[DD-PBE0 on HSE06 geometries] 3C-SiC [F-43m, cubic], F-for-C substitution (F_C), 3C polytype, charge +2, spin 1/2, about C3v symmetry, nucleus: C with 4 Si at 1.88 to 1.89 Å, 6.56 Å from the atom with the most spin, mean of 3 alike (remark: probably depends on the cell's size): carbon-13 contact hyperfine coupling = 10.5 MHz, ¹³C anisotropic hyperfine parameter b (A∥ = a + 2b) = 0.04 MHz, net spin within the atom's Voronoi cell = 0.002 electrons